When monoclinic La$_4$RuSn (C2/c) is calculated with DFT (r2SCAN), the site moments (Ru) is 0.06 μB.
We ran DFT (r2SCAN) on tetragonal CeBiNpN$_2$ (I4mm) and found that its theoretical band gap with spin-orbit coupling is 0.00 eV.
When cubic CuSnBi (F$\bar{4}$3m) is calculated with DFT (r2SCAN), the formation energy is 0.16 eV per atom.
We ran r2SCAN+rVV10 on orthorhombic ZrGeTeSe$_3$ (Cmc2$_1$) and found that its field gradient Vzz (Zr) is -2.82 ×10²¹ V/m², its field gradient's asymmetry (Zr) is 0.15, its quadrupole coupling size (Zr) is 12.0 MHz, its highest NQR line (Zr) is 3.59 MHz, its field gradient Vzz (Ge) is -13.3 ×10²¹ V/m² and its field gradient's asymmetry (Ge) is 0.12.
We ran r2SCAN shifted to the HSE06 gap on rhombohedral Ti$_2$FeNiSb$_2$ (R3m) and found that its refractive index at long wavelengths is 4.26, its electronic permittivity is 18.2, its refractive index at 589 nm is 6.69, its birefringence at long wavelengths is 0.015, its birefringence at 589 nm is 0.065 and its onset of direct absorption at 1 per μm is 1.70 eV.
When monoclinic CaY$_2$HfP$_4$ (P2/m) is calculated with DFT (r2SCAN) (remark: metallic, and in good metals electrons carry most of the heat), the bulk over shear modulus is 1.43, the longitudinal sound speed is 5.96 km/s, the transverse sound speed is 3.58 km/s, the mean sound speed is 3.96 km/s, the Debye temperature is 423 K and the minimum lattice thermal conductivity is 0.94 W/(m K).
When monoclinic LiNbO$_3$ (C2/m) is calculated with DFT (r2SCAN) (remark: elastically unstable), the elastic constant (C44) is -18.4 GPa, the elastic constant (C55) is 26.6 GPa, the elastic constant (C66) is 18.5 GPa, the elastic constant (C15) is -7.1 GPa, the elastic constant (C25) is -25.2 GPa and the elastic constant (C35) is -22.0 GPa.
We ran r2SCAN + spin-orbit coupling on NaSr2BiO (P4/mmm) and found that its valence spin splitting is 0.00 meV, its valence spin splitting coefficient α is 0.00 eV Å, its conduction spin splitting is 0.00 meV and its conduction spin splitting coefficient α is 0.00 eV Å.
When orthorhombic MgIr$_2$Al$_3$ (Cmmm) is calculated with DFT (r2SCAN), the reflectance (450 nm) is 29 %, the reflectance (550 nm) is 40 %, the reflectance (633 nm) is 51 % and the reflectance (650 nm) is 53 %.
We ran DFT (r2SCAN) on monoclinic Sc$_4$Ag$_3$Zn$_2$ (C2/m) and found that its net magnetic moment is 0.08 μB per atom.
Experimentally, LaCoO3 (R-3c) has a band gap of 0.5 eV (perovskite, low-spin state, t2g to eg gap). When LaCoO3 (R-3c) is calculated with hybrid DFT (HSE06), the theoretical least direct gap is 2.74 eV.
We ran DFT (r2SCAN) on rhombohedral Pb$_4$Eu$_3$BiO$_{14}$ (R$\bar{3}$m) and found that its nearest neighbours (Pb–O) is 2.16 Å, its nearest neighbours (Eu–O) is 2.33 Å and its nearest neighbours (Bi–O) is 2.38 Å.
When BiXeF9 (P-1) is calculated with r2SCAN+rVV10, the distance to the next valence band is 0.01 eV.
When cubic Ba$_2$YPtO$_6$ (Fm$\bar{3}$m) is calculated with DFT (r2SCAN), the field gradient Vzz (Ba) is 0.00 ×10²¹ V/m², the field gradient Vzz (Y) is 0.00 ×10²¹ V/m², the field gradient Vzz (Pt) is 0.00 ×10²¹ V/m², the field gradient Vzz (O) is 9.80 ×10²¹ V/m², the field gradient's asymmetry (O) is 0.00 and the quadrupole coupling size (O) is 6.07 MHz.
We ran DFT (r2SCAN) on tetragonal Hf$_4$AgIn$_5$ (P4/mmm) and found that its permittivity at 633 nm (ε1) is 4.0 and its permittivity at 633 nm (ε2) is 22.
We ran r2SCAN+U shifted to the HSE06 gap on tetragonal Li$_2$TlCoO$_4$ (I$\bar{4}$2m) and found that its theoretical onset above band gap is 0.57 eV, its onset of direct absorption at 10 per μm is 3.16 eV, its direct absorption at 589 nm is 0.00 per μm and its efficiency of an ideal solar cell 0.5 μm thick by direct absorption is 9.3 %.